Within r2SCAN, Nb at the coincidence interface of Rh(111) with Ti-terminated TiN(111) (one solute atom per 1.00 nm², matched at 16:13 surface cells, rotated by 13.9°, TiN strained by -0.4% and -0.4%) (remark: not checked against measurements; an idealized interface, with no sites tried inside the TiN; the conductor would break within itself first) is found to have a free-surface segregation energy from a substitutional site in bulk Rh (negative if bound) (solute on the TiN fracture surface) of 3.38 eV.